DFT results

Crystal	Space group	Functional	Remark	Result
BaSrAl4S8	C222	vdW-DF2	-	hole mass (harmonic mean over directions) 1.019 m_e; energy of mixing from BaAl2S4 and SrAl2S4 in the Cccm structure 1.975 meV/atom
SrMg₃ZnO₅	Cm	DFT (PBEsol)	doubtful	hole mass (harmonic mean over directions) 2.148 m_e
Mg₄SiGeO₈	F4̄3m	revTPSS	-	hole mass (harmonic mean over directions) 2.088 m_e; energy of mixing from Mg2SiO4 and Mg2GeO4 in the Fd-3m structure 4.544 meV/atom
Rb₂ZrBrCl₅	I4mm	DFT (PBEsol)	doubtful	hole mass (harmonic mean over directions) 1.193 m_e
InGeTe₃	R3̄	r²SCAN+D3(BJ)	doubtful	hole mass (harmonic mean over directions) 0.546 m_e
RbTlI₂	R3m	r²SCAN+SOC	-	hole mass (harmonic mean over directions) 1.873 m_e
SbVO₄	I4₁/a	DFT (r2SCAN)	-	hole mass (harmonic mean over directions) 0.865 m_e
AlGa2Se3	P-1	r²SCAN+D3(BJ)	-	hole mass (harmonic mean over directions) 0.370 m_e; shear modulus (Hill average) 18.99 GPa; Young's modulus (Hill average) 47.27 GPa; energy of mixing from GaSe and AlSe in the R-3m structure -13.96 meV/atom; Poisson's ratio (Hill average) 0.245